Ta3V6Hg2B16 (R-3m, No. 166) by r²SCAN → theoretical band gap 0.00 eV
Mg13TeS12 (C2/m, No. 12) by an optimally tuned hybrid with spin-orbit coupling → theoretical band gap 2.63 eV
ScH2Br (R-3m, No. 166) by an optimally tuned hybrid with spin-orbit coupling → theoretical band gap 1.13 eV
Nb16N17 (I-4m2, No. 119) by GGA-PBEsol → theoretical band gap 0.00 eV